Computed values

RPBE//r2SCAN+rVV10 gives the reaction Cl* → Cl(g) (desorption of a radical) at a surface Si atom on otherwise hydrogen-covered 4H-SiC(0001) (co-adsorbed H on an adjacent Si, slab supercell with 0.98 nm² surface area per side) (remark: not checked against measurements) a ΔE_des of 4.27 eV.

ωB97M-V//r2SCAN+rVV10 gives the reaction O-H* + MoO2Cl2 → O-MoO2Cl* + HCl at a full inhibitor layer of trimethoxy(propyl)silane (bound by Si(nPr)(OMe)3 + H* → SiC5H13O2* + CH4O; 2.8 per nm²) on OH-terminated amorphous SiO2 (4.1 OH nm⁻²) (simulation cell cross-section 1.45 nm²) (remark: not checked against measurements; one patch of a glass that a learned potential made; the slab has a lower form) a transition-state level, with the zero of energy at the separated reactants of 0.79 eV, a reaction barrier from the adsorbed state of 1.25 eV, a reaction energy before product desorption, relative to the separated reactants of 0.63 eV and a reaction energy including product desorption, relative to the separated reactants of 0.37 eV.

rev-vdW-DF2 on r2SCAN+rVV10 geometries predicts that single Au atom on freestanding pristine monolayer GaSe (remark: not checked against measurements; may not be converged; a trap on the path costs more to leave) has a through-plane migration barrier across the sheet from the landing site of 0.92 eV.

r2SCAN+rVV10 gives (001)-oriented polar orthorhombic Hf0.5Zr0.5O2 (space group Pca2_1) between short-circuited oxygen-terminated IrO2(100) electrodes (8 cation planes thick, ordered alloy, rutile IrO2 strained to fit the film, abrupt single-domain model, polarization counted from cubic fluorite, polarized from bottom to top, with one O moved from the film's outermost layer into the electrode at the top interface, one per 79 Å², neutral cell) (remark: not checked against measurements; an electrode reconstructed; the film became distorted at an interface) a number of electrons donated by the defect to the bottom electrode's own atoms (Bader analysis) of -0.01, an excess Bader electron count due to the defect, summed over the top electrode's own atoms of 0.55, a Bader charge of the moved O of -0.45 e and a depth of the moved O past the electrode's first metal plane of 0.52 Å.